| Compound | Space group | Case | Method | Magnetic moment of Re (in the lowest state) [μB] | Relaxation volume (in the lowest state) [Å³] | Shortest Re-B distance (in the lowest state) [Å] |
|---|---|---|---|---|---|---|
| NbB2 | P6/mmm | Re_i migration | r2SCAN | 0 | 26.5 | 2.00 |